Simulation summary

AlN, Mg_Al–Zn_Al, charge 0, spin 1, about Cs symmetry, nucleus: Al with 4 N at 1.84 to 1.92 Å, 3.84 Å from the atom with the most spin, mean of 2 alike
functional: HSE
remark: the isotropic part lacks core polarization
smallest-magnitude principal value of the ²⁷Al hyperfine tensor: -11.1 MHz
aluminum-27 A-tensor principal value ranked second by magnitude: -12.7 MHz
²⁷Al principal hyperfine constant Aii (largest in magnitude): -12.9 MHz

amorphous In-Ga oxide (In:Ga = 1:5), O atom (bonded to 1 In and 3 Ga; 3.59 Å from the defect) at an O vacancy (charge +2; the missing O was bonded to 2 In and 2 Ga; nearest metals Ga at 1.7 Å, Ga at 2.2 Å, In at 2.5 Å, In at 2.9 Å and Ga at 3.1 Å)
functional: LAK on r2SCAN geometries
remark: such values missed their lab check; a learned potential made the glass; includes a lasting rearrangement of the glass
¹⁷O NMR quadrupolar coupling parameter C_Q: 3.98 MHz

the gas-phase oxidative addition Ru(C6H6) + HBr → RuH(C6H6)Br
functional: PBE0-D3(BJ)//ωB97X-D3(BJ) (ωB97X-V for some structures)
remark: the same calculation in ωB97M-V missed its lab check on activation energies; spin-contaminated
activation enthalpy ΔH‡ at 298 K for the singlet pathway from isolated reactants: -20.6 kJ mol⁻¹

amorphous Ga-Zn oxide (Ga:Zn = 1:1), O atom (bonded to 2 Ga and 1 Zn; 1.75 Å from the defect) at interstitial H (charge +1; as a hydroxyl; nearest metals Ga at 2.4 Å, Zn at 2.4 Å, Ga at 2.7 Å, Ga at 2.7 Å and Zn at 2.9 Å)
functional: LAK on r2SCAN geometries
remark: such values missed their lab check; a learned potential made the glass; includes a lasting rearrangement of the glass
¹⁷O NMR quadrupolar coupling parameter C_Q: -3.92 MHz

HfO2 (space group Pca21), Mg on Hf's site next to Ti on Hf's site, charge -1, spin 1/2, about C1 symmetry, nucleus: Mg with 7 O at 2.08 to 2.46 Å, part of the defect, 2.08 Å from the atom with the most spin
functional: r2SCAN on HSE06 geometries
remark: this charge is never the stable one; the electron may be partly the host's own
CQ(²⁵Mg): 9.54 MHz
Voronoi atomic spin population ρ: -0.005 electrons

[Ga(C3H4N2)2(OH)(H2O)3]²⁺ dissolved in water, octahedral, singlet, ligand bound by 2 ring N, protonated at ring N ×2; ligand, in any protonation state: pyrazole
functional: ωB97M-V/SMD//B3LYP-D4 with 12 explicit outer waters
Σq_IAO(outer H2O): 0.42 e

aqueous cleavage of the Ti-N bond of Ti(OOH)(OH)2-NHTi(OH)3 (a cluster model of titanium nitride in peroxide) by H2O2 (keeping its O-O bond), 3 further explicit waters, etchant at 1 mol/L, a path on which the metal first binds the new group
functional: r2SCAN-D4/SMD//B3LYP-D4
remark: this method missed its lab check; the change with temperature is unreliable; the vibrations don't confirm a saddle; the metal has fewer neighbors than in many solids, so may react far more easily than its film; the metal may hold too few waters; ωB97M-V's barriers on metals are below measured ones; forms with a further bridge, which can be much lower, were left out
log10 k (Eyring, per bond, k in s⁻¹, 80 °C, 1 M etchant): 7.1

reaction H2* → 2 H* on Si-terminated PtSi(011) (axes b < a < c) precovered with 11.4 F per nm², 1.58 nm² cell
functional: optB88-vdW//rev-vdW-DF2
remark: the same calculation in rev-vdW-DF2 missed its lab check on clean surfaces' barriers; the layer has a lower arrangement that the search missed; the surface itself rearranges; counts from the reactant's rearranged layer; the search may have missed a lower arrangement of the layer; may include a further rebuilding of the surface; the layer is metastable; the clean surface was searched harder than the layer
transition-state destabilisation relative to the clean surface, both energies referenced to the gas (positive = less stable): 1.04 eV

α-quartz SiO2 (0001) face, 9.7 geminal silanols per square nanometre, after adding 1.4 HF units per square nanometre, recoil ejection of H2O from the surface, kick along the outward normal to the group H2O as a whole, which has no covalent bonds to the surface and whose H is outermost, 1.44 nm² cell at 0 K, one trajectory after a recoil of 0.7655 eV
functional: r2SCAN molecular dynamics
remark: may be off, as the trajectory didn't conserve energy well
peak force opposing H2O ejection: 0.37 eV/Å
Δz(H2O) at peak force: 0.65 Å
polar ejection angle θ of H2O at the moment of escape: 11 °
tangential translational energy of the H2O fragment as it breaks free of the surface: 0.01 eV
rotational and vibrational kinetic energy of H2O on leaving the surface: 0.01 eV
total kinetic energy of the slab atoms at the moment the H2O comes clear: 0.03 eV

β-Si3N4, C_N–Vac_N, on the N site with 3 Si neighbours at a mean 1.74 Å and the N site with 3 Si neighbours at a mean 1.74 Å, net spin 1 μB at charge -1 and 0 μB at charge -2, in a metastable form at charge -1
functional: HISS
remark: the pair isn't bound at some charges; such values missed their lab check
photon energy of vertical emission on electron capture at charge -1, if radiative: 1.39 eV
vertical optical ionization energy, electron to the conduction band, initial charge state -2: 3.51 eV
vertical PL energy, valence band hole captured by the defect at q = -2: 3.12 eV
vertical valence-band-to-defect transition energy, initial charge -1: 5.23 eV

otherwise Cl-passivated Ge(001)-2×1 surface, reaction SiCl4(g) → SiCl3* + Cl* (dissociative adsorption) at the two atoms of one dimer (bare Ge and bare Ge), 2.56 nm² cell
functional: transition-state theory on HSE06-D3(BJ)//r2SCAN+rVV10
remark: r2SCAN+rVV10 missed its lab check on barriers
decadic logarithm of the rate per available site in 1/s, from the gas phase over the barrier, at 1 Torr and 300 °C: -0.6
decadic logarithm of the rate per available site in 1/s, from the gas phase over the barrier, at 1 Torr and 400 °C: -0.3
decadic logarithm of the rate per available site in 1/s, from the gas phase over the barrier, at 1 Torr and 500 °C: -0.1
log₁₀ of the first-order rate constant for reaction from the adsorbed state, in s⁻¹, at 300 °C: 4.2
log₁₀ of the first-order rate constant for reaction from the adsorbed state, in s⁻¹, at 400 °C: 5.3
log₁₀ of the first-order rate constant for reaction from the adsorbed state, in s⁻¹, at 500 °C: 6.2

amorphous gallium zinc oxide (5:1 Ga:Zn) with one O replaced by F, at an O site originally bonded to Ga at 1.81 Å, Ga at 1.92 Å, Zn at 2.02 Å, Fermi level at the conduction band minimum, against ½F2 and ½O2
functional: DD-PBE0
remark: a learned potential made the glass; not checked against measurements; one site in one model; the ion has left its site, so it's more like an interstitial near a neutral vacancy
formation energy in charge state -1: -0.03 eV

bare In0.5Ga0.5As (110) substrate, O atom (bonded to O, and to Ga and In of the surface) of intact adsorbed O2, coverage 0.69 per nm²
functional: PBEsol ΔSCF on r2SCAN+rVV10 geometries
remark: its lab check passed, but had no case like this; the alloy is an ordered stand-in; a bond of the surface opens; less sure, as electrons probably drifted into a level that the hole pulls down
O 1s binding energy (referenced to the vacuum level of the adsorbate-free surface, calibrated to one measured line): 536.30 eV

bixbyite In2O3, Mg_In–N_O, charge +2, spin 1, on the In site with 6 O at a mean 2.19 Å, about C1 symmetry
functional: PBEsol on HSE06 geometries
total net spin on indium atoms: 0.07 electrons
total net spin on magnesium atoms: 0.01 electrons
total net spin on nitrogen atoms: 1.14 electrons
total net spin on oxygen atoms: 0.78 electrons

V_O–N complex near the a-Al2O3/a-In3GaZn2O8 interface, 0.4 Å into the amorphous Al2O3 from interface 2
functional: HISS
remark: one site in one model; includes a wider rearrangement of the stack; an unsure charge correction; the same calculation in HSE06 missed its lab check
+5/+4 trap level above the valence band edge of amorphous In3GaZn2O8: 1.57 eV

TS for the abstraction Ta(CH3O)5 + CH3 → Ta(CH3O)4(HCHO) + CH4 in the gas phase, doublet path
functional: ωB97X-D3(BJ)
breaking C–H bond length: 1.30 Å
Mayer bond order of the scissile carbon–hydrogen bond: 0.59
r_C–H (forming bond): 1.42 Å
MBO of the forming C–H bond: 0.47

Pt_Ru defect 4.4 Å below the Ru(10-11) surface
functional: rev-vdW-DF2
remark: this method missed its lab check on pure metals
substitutional energy of Pt at the Ru site (μ_Pt and μ_Ru from the pure solids): -0.02 eV

4H-SiC, N_C–N_i, on the hexagonal site of C, net spin 1 μB at charge +1 and 0 μB at charge 0, in a metastable form at charge +1
functional: HISS
remark: such barriers missed their lab check, and real ones can be far lower
Eb,p (classical, CC diagram, q = 0 before capture): 0.01 eV
Eb (Marcus), hole capture, q = 0: 0.01 eV

ScAl (space group Pm-3m), Mg on Sc's site, rich limits set by the pure elements or spontaneous vacancies, ignoring other compounds
functional: optB86b-vdW on r2SCAN geometries
remark: not checked against measurements
Mg impurity formation energy in the Sc-rich limit, referenced to bulk Mg: 0.87 eV
Mg impurity formation energy in the Al-rich limit, referenced to bulk Mg: -0.08 eV

reaction Rh(Cp)* → Rh* + (Cp)* on Rh(100)
functional: harmonic transition-state theory on r2SCAN+rVV10//rev-vdW-DF2
remark: the same calculation in rev-vdW-DF2 missed its lab check on barriers
lg(k_fwd/s⁻¹) at 200 °C: 6.9
lg(k_fwd/s⁻¹) at 300 °C: 7.7
lg(k_fwd/s⁻¹) at 400 °C: 8.3
log10 of the reverse rate constant in s⁻¹ at 300 °C, per site at unit coverages: 3.3

CH3 on Mo(110) with 10.7 preadsorbed O atoms per nm², 1.12 nm² cell
functional: rev-vdW-DF2
remark: the layer has a lower arrangement that the search missed
minimum adsorbate–surface C–Mo distance: 2.30 Å
carbon–hydrogen bond length in the adsorbate: 1.11 Å

Ta (space group Im-3m), Be migration by the interstitial mechanism
functional: r²SCAN
Bader charge on Be in the most stable configuration: 0.15 e
magnetic moment of Be in the lowest-energy state: 0 μB
ground-state relaxation volume: 12.3 Å3
d_min(Be-Ta) in the lowest-energy configuration: 2.16 Å

bare C54-TiSi2(001), surface Ti atom (bonded to 8 Si, and to Si of the adsorbate; level with the adsorbate-free surface's top heavy atom; one of 2 alike) beside reacted SiI4 (split into Si (on Si and Ti) and 4 × I (on Ti)), coverage 0.64 per nm²
functional: r2SCAN on r2SCAN+rVV10 geometries
remark: the thin slab distorts; the surface is metastable, as it has a lower form; other products may be lower
ground-state Bader charge of Ti: 1.27 e
Ti Bader charge (core-hole state, incl. hole charge): 0.87 e

Pd_Ni in FM Ni(100) (site depth 1.7 Å)
functional: rev-vdW-DF2
signed vertical distance of Pd above the clean slab's top atoms: -1.64 Å
off-centre displacement of the palladium atom: 0.05 Å
closest palladium–nickel contact distance: 2.50 Å
q_Bader(Pd): -0.30 e
change in slab magnetic moment: -0.2 μB
largest atomic displacement in the host lattice: 0.11 Å